First-principles data

At the DFT (LDA) level, Sr3Al3Si2SbO14 in P321 shows an electron band mass of 0.47 m_0.
At the DFT-PBEsol level, CsBrCl2 in P63/mmc, no. 194 (biaxially strained by +3% in the (0001) plane) shows an electron band mass of 1.97 m_0.